Computed values

crystal	system	method	remark	result
amorphous InGaZnO₄	In atom (bonded to 6 O; 3.61 Å from the defect) at an O vacancy holding one H (charge -1; as H on metal; the missing O was bonded to 2 Ga and 1 Zn; nearest metals Ga at 1.4 Å, Zn at 1.9 Å, Ga at 2.3 Å, Ga at 3.0 Å and Zn at 3.4 Å)	DFT (r2SCAN)	such values missed their lab check, which had only other elements; a learned potential made the glass; it may ionize in a larger cell; metals trap two of the electrons, and in HSE06 such forms are almost never as stable as charge +1	¹¹⁵In nuclear quadrupole coupling constant (C_Q) 243 MHz; quadrupole asymmetry parameter η 0.46
the gas-phase dissociative ionization e⁻ + HNMe2 → NMe2⁺ (rearranged) + H + 2 e⁻	parent molecule: dimethylamine	r2SCAN-D4//ωB97X-D3(BJ)	-	thermodynamic energy threshold E_thr at 0 K 9.68 eV